{"formula": "C12H24N2Te2", "sg": "P-1, #2", "xc": "rVV10", "B_0 [GPa]": 11}
{"formula": "Mg7S5Se2", "sg": "R-3m", "xc": "PET-OMat-S (machine-learned potential)", "B_0 [GPa]": 70}
{"formula": "K2H2Te", "sg": "C2/c, #15", "xc": "AM05", "B_0 [GPa]": 13}
{"formula": "KAgGe2H6", "sg": "Pm", "xc": "PET-OMat-S (machine-learned potential)", "B_0 [GPa]": 7}
{"formula": "Cu2SnTe3", "sg": "Imm2, #44", "case": "at p = 2 GPa", "xc": "DFT (PBEsol)", "B_0 [GPa]": 64}
{"formula": "ZrAgSb", "sg": "Pnma", "xc": "PET-OMat-S (machine-learned potential)", "B_0 [GPa]": 93}
{"formula": "Cu2ZnGeS4 (CZGeS)", "sg": "Ama2, #40", "xc": "PET-OMat-S (machine-learned potential)", "B_0 [GPa]": 74}
{"formula": "Mg2CdZnS4", "sg": "Cm", "case": "Cm order", "xc": "PET-OMat-S (machine-learned potential)", "B_0 [GPa]": 57}